Simulation summary

wurtz-kesterite Li2ZnSnSe4 by hybrid DFT (HSE06) => calculated band gap 2.60 eV; vs measured: band gap = 2.0 eV (monoclinic)
Fe2Mo3N6 (Cm) by DFT (r2SCAN) => calculated band gap 0.54 eV
MgBe2BP2O8(PO4) (C2) by hybrid DFT (HSE06) => calculated band gap 8.01 eV
SrBi2O6 (P63/mcm) by DD-r2SCANH with spin-orbit coupling => calculated band gap 3.61 eV; vs measured: SrBi2O6 (P-31m): optical gap = 1.93 eV (diffuse reflectance)
V3O7 (P21/m) by hybrid DFT (HSE06) => calculated band gap 0.00 eV
PdClF (Pmn21) by DFT (r2SCAN) => calculated band gap 0.76 eV
KClO4 (F-43m) by hybrid DFT (HSE06) => calculated band gap 7.06 eV; vs measured: KClO4 (Pnma): band gap = 6.0 eV (approximate value)
tetragonal Na3SbS4 by r2SCAN+rVV10 => calculated band gap 2.38 eV
BaMn2O(PO4)2 (C2) by r2SCAN+U => calculated band gap 1.77 eV
BaSn2 (P63mc) by hybrid DFT (HSE06) => calculated band gap 0.11 eV
Cd3V2O8 (C2/m) by DFT (r2SCAN) => calculated band gap 3.03 eV
Y2Mn6O9 (C2/m) by r2SCAN+U => calculated band gap 2.49 eV